First-principles data

We ran rev-vdW-DF2 on trigonal ordered Sc$_{0.5}$In$_{0.5}$N (P3m1, no. 156) (remark: doubtful) and found that its direction-averaged hole mass m$_{h}$ (harmonic mean) is 0.538 m0. When zinc-blende boron monophosphide (pressure: 8 GPa) is calculated with GFN1-xTB (tight binding), the direction-averaged hole mass m$_{h}$ (harmonic mean) is 0.242 m0. When hexagonal ScAgO$_{2}$ (P6$_{3}$/mmc, no. 194) is calculated with DFT (LDA), the direction-averaged hole mass m$_{h}$ (harmonic mean) is 1.393 m0. When hexagonal cadmium(II) telluride is calculated with DFT-PBEsol, the direction-averaged hole mass m$_{h}$ (harmonic mean) is 0.164 m0, the VRH shear modulus G is 13.81 GPa, the Hill-averaged Young's modulus is 37.32 GPa, the second-order elastic constant C$_{11}$ is 61.05 GPa and the second-order elastic constant C$_{12}$ is 35.04 GPa. In the lab, CdTe (F-43m) shows a shear modulus of 14.2 GPa. In the lab, CdTe (zincblende, F-43m) shows a hole mass of 0.63 m_e (300 K) and a Young's modulus of 37 GPa. We ran GLLB-SC on tetragonal hafnium(IV) silicate (HfSiO$_{4}$) (I4$_{1}$/amd, no. 141) and found that its direction-averaged hole mass m$_{h}$ (harmonic mean) is 2.509 m0. We ran GLLB-SC on delafossite AgInO2 (R-3m) (+1.2% biaxial strain in the (0001) plane) (remark: doubtful) and found that its direction-averaged hole mass m$_{h}$ (harmonic mean) is 1.485 m0. When trigonal HfSiC$_{2}$ (P3m1, no. 156) is calculated with optB88-vdW, the direction-averaged hole mass m$_{h}$ (harmonic mean) is 0.882 m0. When tetragonal Mg$_{2}$ZnO$_{3}$ (I4/mmm, no. 139) is calculated with DFT-PBE, the direction-averaged hole mass m$_{h}$ (harmonic mean) is 0.833 m0.